Calculated properties

Compound & Symmetry & Case & Theory & Result \\
\hline
CaSnWO6 & P312, #149 & - & PBEsol & static dielectric constant ε_0 18.8 \\
MnAl4 & Im-3m, #229 & lattice fixed to that of MnGa4 & MVS & net magnetic moment μ 0.00 μB per atom \\
TiNiGe & P-62m, #189 & - & LDA & electronic DOS in a window of about ±0.2 eV centered on the Fermi energy 0.675 states/eV per atom \\
Hf3CB2 & I4/mmm, #139 & - & rSCAN & computed electronic band gap 0.00 eV \\